- CdSe (P3221): GW (G0W0@PBE) calculated smallest direct gap 1.134 eV; vs measured: CdSe (P63mc): band gap 1.8 eV (0 K)
- tetragonal potassium hexachlorostannate (P4/mnc, no. 128), -3% uniaxial strain along [001]: PBE0@PBE calculated band gap 4.7 eV